{"formula": "m-HfO₂(001)/a-SiO₂ heterostructure", "case": "Si atom (bonded to 3 O at 1.62 to 1.66 Å and 1 Si at 2.36 Å; 1.6 Å from the defect's centre; 2.9 Å into the amorphous SiO2 from the interface) at an O vacancy (charge 0; 2.0 Å into the amorphous SiO2 from the interface) in a stack", "xc": "HSE06 ΔSCF", "remark": "atoms' shifts narrowly missed their lab check; one small model of the interface; the frozen core made Si's shifts 12% too large in test molecules", "Si 2p XPS peak shift toward higher binding energy from the average position inside the amorphous SiO₂ before the defect is introduced [eV]": -1.45}
{"formula": "ZrSiO₄", "sg": "No. 141", "case": "oxygen divacancy (V_O–V_O), charge -2, atom: Si with 3 O at 1.70 to 1.71 Å, 1.3 Å from the defect", "xc": "PBEsol ΔSCF on r²SCAN geometries", "remark": "such values missed their lab check; the frozen core may make Si's shifts 10 to 20% too large", "ΔEB(Si 2p) relative to the perfect crystal [eV]": -1.82}
{"formula": "4H-SiC(11̄00) with an overlayer of SiO₂", "case": "Si atom (bonded to 4 C at 1.86 to 1.89 Å; 2.6 Å from the defect's centre; 4.7 Å into the 4H-SiC from the interface) at interstitial H (charge +1; 2.9 Å into the 4H-SiC from the interface) in a stack", "xc": "r²SCAN ΔSCF on HSE06 geometries", "remark": "atoms' shifts narrowly missed their lab check; one small model of the interface; the frozen core made Si's shifts 12% too large in test molecules", "Si 2p core-level shift (CLS) referenced to the same atom in the defect-free cell [eV]": 0.46}
{"formula": "Hf0.5Zr0.5O2/SiO2 on Si(001)", "case": "Si atom (bonded to 1 H at 1.72 Å and 4 Si at 2.33 to 2.52 Å; bonded to the added H; 7.4 Å into the Si from the Si/SiO2 interface at the channel's upper face) at interstitial H (charge -1; 7.4 Å into the Si from the Si/SiO2 interface at the channel's lower face) in a stack", "xc": "HSE06 ΔSCF", "remark": "atoms' shifts narrowly missed their lab check; one small model of the interface; the frozen core made Si's shifts 12% too large in test molecules", "Si 2p core-level shift (CLS) referenced to the same atom in the defect-free cell [eV]": -0.45}
{"formula": "amorphous SiO2 on amorphous InGaZnO4 (model 2)", "case": "Si atom (bonded to 1 H at 1.53 Å and 3 O at 1.58 to 1.60 Å; bonded to the added H; 3.4 Å into the amorphous SiO2 from the interface) at an O vacancy with added 2 H (charge +2; 1.1 Å into the amorphous SiO2 from the interface) in a stack", "xc": "HSE06 ΔSCF", "remark": "atoms' shifts narrowly missed their lab check; one small model of the interface; the frozen core made Si's shifts 12% too large in test molecules", "Si 2p core-level shift (CLS) referenced to the same atom in the defect-free cell [eV]": 1.72}
{"formula": "nitrided SiO₂ on Si₀.₇₅Ge₀.₂₅(110) pseudomorphic to Si", "case": "Si atom (bonded to 2 Si at 2.34 to 2.38 Å and 1 Ge at 2.40 Å; 0.0 Å from the defect's centre; 0.3 Å into the Si0.75Ge0.25 from the interface) at a Si dangling bond (backed by two Si and one Ge) (charge -1; 0.3 Å into the Si0.75Ge0.25 from the interface) in a stack", "xc": "PBEsol ΔSCF on HSE06 geometries", "remark": "atoms' shifts narrowly missed their lab check; one small model of the interface; the frozen core made Si's shifts 12% too large in test molecules", "Si 2p core-level shift (CLS) referenced to the same atom in the defect-free cell [eV]": -1.22, "initial-state contribution to the Si 2p core-level shift relative to the same atom without the defect [eV]": -0.97, "screening part of the defect-induced Si 2p core-level shift (same atom, with vs. without the defect) [eV]": -0.25}
{"formula": "Si₄O₅N₂/Si(001) stack", "case": "Si atom (bonded to 1 H at 1.48 Å, 1 N at 1.71 Å and 2 Si at 2.32 to 2.33 Å; bonded to the added H; 1.3 Å into the Si from the interface) at interstitial H (charge +1; 0.1 Å into the Si from the interface) in a stack", "xc": "HSE06 ΔSCF", "remark": "atoms' shifts narrowly missed their lab check; one small model of the interface; includes a wider rearrangement of the stack; atoms move off their sites; the frozen core made Si's shifts 12% too large in test molecules", "Si 2p core-level shift relative to the mean binding energy inside defect-free Si [eV]": 0.79}
{"formula": "HfO₂/Si(001) stack", "case": "Si atom (bonded to 3 Si at 2.33 to 2.47 Å; 3.8 Å from the defect's centre; 4.3 Å into the Si from the interface) at a Si vacancy (charge 0; 4.6 Å into the Si from the interface) in a stack", "xc": "HSE06 ΔSCF", "remark": "atoms' shifts narrowly missed their lab check; one small model of the interface; atoms move off their sites; the defect has rebonded away from its first site; the frozen core made Si's shifts 12% too large in test molecules", "Si 2p core-level shift (CLS) referenced to the same atom in the defect-free cell [eV]": 0.47}
{"formula": "4H-SiC", "sg": "No. 186", "case": "complex formed by Si on the C site and C on the Si site (Si_C–C_Si), 4H polytype, charge 0, on the Si site with 4 C at 1.88 to 1.89 Å and the C site with 4 Si at 1.88 to 1.90 Å, atom: Si with 1 C at 1.85 Å and 3 Si at 2.19 to 2.20 Å, part of the defect", "xc": "r²SCAN ΔSCF", "remark": "such values missed their lab check; the frozen core may make Si's shifts 10 to 20% too large", "Si 2p core-level binding energy shift relative to the average over Si sites in the perfect crystal [eV]": -2.38, "initial-state component of the Si 2p XPS chemical shift, referenced to the mean of all silicon sites in the defect-free crystal [eV]": -2.10, "final-state term of the Si 2p CLS (referenced to the mean of all Si sites in the defect-free bulk) [eV]": -0.28}
{"formula": "SiO₂/Si(001) (model 4)", "case": "Si atom (bonded to 1 F at 1.57 Å and 3 O at 1.62 to 1.64 Å; bonded to the added F; 3.8 Å into the amorphous SiO2 from the interface) at a Si dangling bond (backed by three O) with added F (charge 0; 4.0 Å into the amorphous SiO2 from the interface) in a stack", "xc": "HSE06 ΔSCF", "remark": "atoms' shifts narrowly missed their lab check; one small model of the interface; the frozen core made Si's shifts 12% too large in test molecules", "Si 2p core-level shift (CLS) referenced to the same atom in the defect-free cell [eV]": 0.93}
{"formula": "Si3N4 on the polar faces of Al0.25Ga0.75N", "case": "Si atom (bonded to 4 N at 1.66 to 1.87 Å; 1.8 Å from the defect's centre; 2.9 Å into the amorphous Si3N4 from the interface at the N face (000-1) of Al0.25Ga0.75N) at an N vacancy (charge +1; 2.3 Å into the amorphous Si3N4 from the interface at the N face (000-1) of Al0.25Ga0.75N) in a stack", "xc": "r²SCAN ΔSCF on HSE06 geometries", "remark": "atoms' shifts narrowly missed their lab check; one small model of the interface; includes a wider rearrangement of the stack; a bond of the stack has broken; a lower structure may be missing; the frozen core made Si's shifts 12% too large in test molecules", "Si 2p core-level shift (CLS) referenced to the same atom in the defect-free cell [eV]": -0.02}
{"formula": "ZrO2/SiO2 on Si(001)", "case": "Si atom (bonded to 1 O at 1.68 Å and 3 Si at 2.39 to 2.49 Å; 1.3 Å from the defect's centre; 0.3 Å into the Si from the Si/SiO2 interface at the channel's upper face) at an O vacancy (charge 0; 0.1 Å into the amorphous SiO2 from the Si/SiO2 interface at the channel's upper face) in a stack", "xc": "r²SCAN ΔSCF on HSE06 geometries", "remark": "atoms' shifts narrowly missed their lab check; one small model of the interface; the frozen core made Si's shifts 12% too large in test molecules", "Si 2p core-level shift relative to the mean binding energy inside defect-free Si [eV]": 1.36}
{"formula": "bilayer of a-Al₂O₃ on top of a-SiO₂", "case": "Si atom (bonded to 4 O at 1.56 to 1.76 Å; 3.8 Å from the defect's centre; 0.3 Å into the amorphous Al2O3 from the interface) at an O vacancy with added 2 H (charge +4; 2.4 Å into the amorphous Al2O3 from the interface) in a stack", "xc": "r²SCAN ΔSCF on HSE06 geometries", "remark": "atoms' shifts narrowly missed their lab check; one small model of the interface; includes a wider rearrangement of the stack; an unsure alignment; atoms move off their sites; the passivant doesn't stay bonded at the defect; the frozen core made Si's shifts 12% too large in test molecules", "Si 2p core-level shift (CLS) referenced to the same atom in the defect-free cell [eV]": 2.45}
{"formula": "SiO2 on Si3N4", "case": "Si atom (bonded to 4 N at 1.69 to 1.94 Å; 2.7 Å from the defect's centre; 6.4 Å into the amorphous Si3N4 from the other interface) at an N vacancy (charge +1; 6.2 Å into the amorphous Si3N4 from the interface) in a stack", "xc": "HSE06 ΔSCF", "remark": "atoms' shifts narrowly missed their lab check; one small model of the interface; the frozen core made Si's shifts 12% too large in test molecules", "Si 2p XPS peak shift toward higher binding energy from the average position inside the amorphous Si₃N₄ before the defect is introduced [eV]": 1.18}
{"formula": "SiO2 on GaN(1-100)", "case": "Si atom (bonded to 2 O at 1.60 to 1.61 Å, 1 N at 1.84 Å and 1 Si at 2.48 Å; 1.5 Å from the defect's centre; 0.9 Å into the amorphous SiO2 from the interface) at an O vacancy (charge 0; 1.4 Å into the amorphous SiO2 from the interface) in a stack", "xc": "PBEsol ΔSCF on HSE06 geometries", "remark": "atoms' shifts narrowly missed their lab check; one small model of the interface; the frozen core made Si's shifts 12% too large in test molecules", "Si 2p XPS peak shift toward higher binding energy from the average position inside the amorphous SiO₂ before the defect is introduced [eV]": -1.38, "Si 2p core-level shift in the initial-state approximation, relative to the average for atoms inside the amorphous SiO₂ in the absence of the defect [eV]": -0.34, "Si 2p final-state shift, referenced to the mean peak position in the interior of the pristine amorphous SiO₂ [eV]": -1.04}
{"formula": "coherently strained Si₀.₅Ge₀.₅ on (001) silicon", "case": "Si atom (bonded to 2 Si at 2.36 Å and 1 Ge at 2.47 Å; 2.1 Å from the defect's centre; 0.7 Å into the Si from the interface) at a Ge vacancy (charge -1; spin moment 1 μB; 0.7 Å into the Si0.5Ge0.5 from the interface) in a stack", "xc": "HSE06 ΔSCF", "remark": "atoms' shifts narrowly missed their lab check; one small model of the interface; the mean of any spin-split line; includes a wider rearrangement of the stack; atoms move off their sites; the frozen core made Si's shifts 12% too large in test molecules", "Si 2p core-level shift (CLS) referenced to the same atom in the defect-free cell [eV]": -0.91}
{"formula": "h-BN", "case": "complex formed by Si at the B position and Si at the B position (Si_B–Si_B), at the measured lattice, charge 0, atom: Si with 4 N at 1.64 to 1.95 Å, part of the defect", "xc": "r²SCAN ΔSCF", "remark": "such values missed their lab check; the frozen core may make Si's shifts 10 to 20% too large", "Si 2p core-level shift with respect to Si_B in the +1 charge state [eV]": -0.78, "initial-state Si 2p binding-energy shift with respect to the Si_B defect with charge +1 [eV]": -0.73, "final-state component of the Si 2p CLS (vs. Si_B with q = +1) [eV]": -0.05}
{"formula": "diamond-cubic Ge", "case": "complex formed by substitutional Si and substitutional Bi (Si_Ge–Bi_Ge), at the measured lattice, charge +1, atom: Si with 3 Ge at 2.39 Å and 1 Bi at 2.64 Å, part of the defect", "xc": "HSE06 ΔSCF on r²SCAN geometries", "remark": "such values missed their lab check; one k-point can split like atoms by about 0.3 eV; the frozen core may make Si's shifts 10 to 20% too large", "Si 2p core-level shift with respect to Si_Ge in the 0 charge state [eV]": 0.36}
{"formula": "baddeleyite-type HfO₂", "case": "complex formed by Y at the Hf position and Si at the Hf position (Y_Hf–Si_Hf), charge -1, atom: Si with 4 O at 1.64 to 1.71 Å, part of the defect", "xc": "PBEsol ΔSCF on r²SCAN geometries", "remark": "such values missed their lab check; the frozen core may make Si's shifts 10 to 20% too large", "Si 2p core-level shift with respect to Si_Hf in the 0 charge state [eV]": -0.30}